rev-vdW-DF2//r2SCAN+rVV10 gives the reaction MoOCl4 → MoOCl3* + Cl* (dissociative adsorption) on unpassivated Mo(110) surface (cell cross-section 1.12 nm² parallel to the surface) (remark: not checked against measurements) a reaction energy (from the separated reactants to the product) of -5.94 eV.

r2SCAN ΔSCF on r2SCAN+rVV10 geometries gives a C atom (in C8H25N4Ti, which has no bond to the surface; bonded to 3 H and N; one of 8 alike) of reacted Ti(NMe2)4 (turned into C8H25N4Ti (with H from the slab, with no bond to the surface)) on Ru(0001), with a full layer of H in fcc hollows (coverage 0.99 per nm²) (remark: its lab check passed, but had no case like this; other products may be lower; the hole is probably overscreened in this small cell; a charge-transfer final state, so the main line may lie higher) a core-level C 1s binding energy (from the Fermi level, calibrated to one measured line) of 286.85 eV.

r2SCAN+rVV10//rev-vdW-DF2 predicts that the (210) facet of cubic PdAl intermetallic (P2_13) (outer planes as cut: Pd/Al/Al/Pd at depths of 0.0/0.1/0.2/0.3 Å) (remark: not checked against measurements) has a surface energy of 2.34 J/m².

ωB97M-V/SMD//B3LYP-D4 with 12 explicit outer waters predicts that [Co(H2O)6]³⁺ + C3H3N2⁻ ⇌ [Co(C3H3N2)(H2O)5]²⁺ + H2O in water (ligand, in any protonation state: imidazole) (remark: this method missed its lab check; the method's mean absolute error on like measurements is 1.8 log units; a ligand is largely a radical, so the oxidation state is only formal) has a log10 of the binding constant at 25 °C of 19.6 and a standard Gibbs energy of reaction at 25 °C of -112.0 kJ/mol.